DFT results

| Crystal | Case | Theory | Remark | ΔE vs. bulk rutile (P42/mnm) [meV per cation] |
|---|---|---|---|---|
| unsupported ultrathin film of rutile-phase TiO<sub>2</sub> (P42/mnm) consisting of 6 cation planes parallel to (101) | no adsorbates | HSE06 on r2SCAN+rVV10 geometries | not checked against measurements; these methods wrongly put other TiO2 phases below rutile | 290.2 |